Simulation summary

We ran PBE on Pb2SSe (R-3m, no. 166) (biaxial ε∥ = +1.5%, (0001) plane) and found that its unit-cell parameter a is 4.387 Å, its lattice parameter c is 20.86 Å, its crystallographic density Dx is 7.531 g/cm³, its average nearest-neighbour interatomic distance is 3.053 Å, its distance from selenium to the closest atom in its first coordination shell is 3.110 Å and its distance from Se to its farthest first-shell neighbor is 3.110 Å.